First-principles data

[r2SCAN+rVV10] bare Co(0001), HfCl4 adsorbed on a full inhibitor layer of (dimethylamino)trimethylsilane (bound by SiMe3(NMe2) → SiC5H14N* + ½ H2; 2.0 per nm²), 1.47 nm² cell (remark: it binds more strongly between the inhibitors): d(Cl_ads–Co_surf), shortest = 3.33 angstrom, height of the precursor Hf atom above the topmost heavy atom of the undisturbed layer = 0.1 angstrom, net molecular charge in the adsorbed state (Bader partitioning) = -0.07 e